At the r2SCAN+rVV10 level, a surface W atom (bonded to 10 W, and to 2 C of the adsorbate; 0.1 Å above the adsorbate-free surface's top heavy atom; one of 2 alike) beside intact adsorbed aniline on bare W(110) slab (coverage 0.88 per nm²) shows a shortest bond length W-W of 2.72 Å, a longest bond length W-W of 3.22 Å, a shortest bond length W-C (to the adsorbate) of 2.19 Å and a longest bond length W-C (to the adsorbate) of 2.57 Å.